Simulation summary

CaRuCoAs2 (calcium ruthenium cobalt arsenide) (I-4m2, No. 119), (100) surface plane, 4.0 Å film by PBEsol -> net spin moment 0.1 μ_B/atom
Sc2Ag2Cr3WO16 (P-4m2) by PBEsol -> formation energy from the elements -2.0 eV atom⁻¹
intermetallic VRuRh4 (P2/m, No. 10) by vdW-DF-cx -> electronic density of states near the Fermi level (within about 0.4 eV) 1.030 states/eV per atom
CsInBr3 (cesium indium bromide) (R-3, No. 148), neutral Br vacancy defect (VBr), 30-atom cell, from the pure elements by MACE-MPA-0 (machine-learned potential) -> E_form 1.6 eV
barium fluorotitanate (Fm-3m, No. 225) by BEEF-vdW -> theoretical band-gap energy 4.9 eV
bridgmanite (magnesium metasilicate), substitutional Fe on the Mg site (FeMg), 1 in 8 by r2SCAN -> substitution energy 4.0 eV
ZrPtGe (P63mc), Al substituting for Ge, 1 in 12 by r2SCAN -> length of lattice vector a 4.294 angstrom, c-axis length 6.758 angstrom, doped-site bond distance d_avg, averaged over the 10 nearest neighbours 2.830 angstrom, change in cell volume per atom 0.004 %
BaCuBiTe3 (barium copper bismuth telluride) (P-1, No. 2) by DSH -> theoretical widest gap in the density of states around EF 1.428 eV, theoretical energy separation between the highest filled and lowest empty states 1.428 eV
Ti2WGe2 (titanium tungsten germanide) (P4/mbm, No. 127), neutral N interstitial (N_i), 30-atom cell, from the pure elements by HSE06 (remark: doubtful: it includes the strain energy of another functional's geometry) -> E_form -0.4 eV
Sc2TaB2 (scandium tantalum boride) (C2/c, No. 15) by r2SCAN+D3(BJ)-ATM -> formation energy from the elements -0.3 eV atom⁻¹
NaReF6 (sodium rhenium fluoride) (Fm-3m, No. 225), (001) surface plane, 4.2 Å film by LDA -> net spin moment 0.2 μ_B/atom
HfSn2GeO8 (Cm), neutral Hf interstitial, 36-atom cell by HSE06 -> theoretical widest gap in the density of states around EF 2.209 eV, theoretical energy separation between the highest filled and lowest empty states 2.209 eV
RuCo4Ni (Amm2), (010) surface, 6.3 Å film by HSE06 (remark: doubtful) -> work function φ 4.3 eV
In6Ga4As3P3Sb4 (C222) by PET-OMat-S (machine-learned potential) -> B0 48 GPa
Na2ScO6I (R-3), (11-20) surface, 5.5 Å film by r2SCAN -> ionisation energy 5.8 eV
intermetallic Pd3Au2AgSn6 (C2/m, No. 12), (100) surface plane, 19.8 Å film by HSE06 -> theoretical band-gap energy 0.0 eV
intermetallic YNi2Al2 (I4/mmm, No. 139) by r2SCAN -> V/N 16 Å3/atom
MnFeIrAl (R3m), Co substituting for Fe, 1 in 8 by r2SCAN (remark: doubtful: it includes the strain energy of another functional's geometry) -> substitution energy -0.6 eV
Sr3Al2Ge4 (strontium aluminum germanide) (C2/m, No. 12), substitutional Hg on the Al site (HgAl), 1 in 6 by HSE06 -> theoretical energy separation between the highest filled and lowest empty states 0.000 eV
LuHOSe (P21/m, No. 11), (100) surface plane, 5.1 Å film by HSE06 -> surface energy per unit area 0.5 J m⁻²
Pb5Sn2S7 (lead tin sulfide) (P-1, No. 2), (010) surface plane, 13.0 Å film by r2SCAN (remark: doubtful: it includes the strain energy of another functional's geometry) -> surface energy per unit area 0.2 J m⁻²
Ba5Bi2P (P-1), neutral Bi-on-P antisite, 32-atom cell, from the pure elements by r2SCAN -> E_form 0.6 eV
SbGaS2Te (Cc), (010) surface, 13.9 Å film by N12 -> electron affinity 3.9 eV
Rb2WClI3Br2 (Cm) by mBEEF -> V/N 38 Å3/atom
KCNSe (Pbcm, No. 57), (010) surface plane, 10.0 Å film by PBEsol -> ionisation energy 5.6 eV
Rb2PdF2Cl2 (Cmmm, No. 65), substitutional Br on the Cl site (BrCl), 1 in 8 by rev-vdW-DF2 -> theoretical energy separation between the highest filled and lowest empty states 1.197 eV
In5As2Sb3 (C2/m), neutral Sb-on-In antisite (site 1 of 3), 30-atom cell by PBEsol -> mean outward displacement of first-shell atoms from the defect site 0.006 angstrom, displacement d_max of the most displaced host atom 0.058 angstrom
Pt3B2 (R-3c), (10-10) surface, 6.8 Å film by HSE06 -> electronic density of states near the Fermi level (within about 0.2 eV) 0.322 states/eV per atom
BaMnP2S8 (P-3) by r2SCAN -> formation energy from the elements -0.8 eV atom⁻¹
AgAuS2 (silver gold sulfide) (C2/m, No. 12), (010) surface plane, 5.4 Å film by r2SCAN -> electronic density of states near the Fermi level (within about 0.2 eV) 0.763 states/eV per atom
RhCoCu2Al6 (P3m1), (11-20) surface, 8.1 Å film by vdW-DF -> work function φ 4.4 eV
BaSrIrGa (R3m), (11-20) surface, 8.7 Å film by HSEsol+SOC -> work function φ 2.7 eV